Calculated properties

Q: What does rev-vdW-DF2 give for BN(C(CH3)(NCH(CH3)2))(CH(CH3)2) adsorbed on Cu(111)?
A: The nearest surface Cu distance from adsorbate B is 1.97 Å, the nearest surface Cu distance from adsorbate N is 2.04 Å, the B-N bond length of the adsorbed species is 1.44 Å, the length of the longest N-C bond within the adsorbed species is 1.50 Å and the longest C–C bond in the adsorbed species is 1.53 Å.